| Compound | Symmetry | System | Functional | net magnetic moment μ [Bohr magnetons per atom] |
|---|---|---|---|---|
| tetragonal Cd2AgV | P4/mmm | - | PBEsol | 0.00 |
| trigonal Ni2IrV2Si4 | P3m1 | - | vdW-DF-C09 | 0.16 |
| monoclinic Zn3Ni7 | C2/m | spins alternating (010) planes | r2SCAN | 0.00 |
| rhombohedral PtCo2Fe5 | R3m | +3% biaxial strain in the (0001) plane | PBEsol | 2.18 |